With r2SCAN with HSE06's shift, we obtain for a-Ti0.5Si0.34Al0.16O1.92 (remark: a learned potential made the glass) a theoretical optical band gap (Tauc) of 4.27 eV and a refractive index at 633 nm of 1.924.

With r2SCAN with HSE06's shift, we obtain for amorphous Si51Mg23Al21Ca5 oxide (remark: a learned potential made the glass) a theoretical optical band gap (Tauc) of 6.28 eV and a refractive index at 633 nm of 1.587.